Task: estimate the r²SCAN-D4/SMD//B3LYP-D4 result for the aqueous oxidation of the In-P bond of In(OH)2(H2O)-PH2 (a cluster model of InP) by Cl2 (3 further explicit waters, etchant at 1 mol/L, multistep oxidation) (remark: this method missed its lab check; in ωB97M-V/SMD it lies below a neighboring minimum, so is no barrier from that side; includes the metal's uptake of water; the metal may hold too few waters).
Answer: Gibbs energy of the first transition state relative to the separated reactants (P-Cl forms and Cl-Cl breaks, 25 °C) 10.0 kJ/mol